[r2SCAN meta-GGA] GeTiO4 (Cc): lowest optical phonon at the zone centre (negative if imaginary) = 14.44 cm⁻¹
[HSE06 hybrid DFT] Ga1 Zn3 Zr2 (Pmm2, orthorhombic): lowest optical phonon at the zone centre (negative if imaginary) = 99.78 cm⁻¹
[DFT (PBEsol)] O6 Sc1 Sr2 Ta1 (P4/mmm, tetragonal): lowest optical phonon at the zone centre (negative if imaginary) = -143.2 cm⁻¹, mean electronic relative permittivity = 4.770, long-wavelength refractive index (mean over directions) = 2.184, birefringence (extraordinary less ordinary index) = 0.016
[r2SCAN meta-GGA] Cr3Ge (Pm-3n), -3% biaxial strain in the (001) plane, other dimensions held: lowest optical phonon at the zone centre (negative if imaginary) = 168.0 cm⁻¹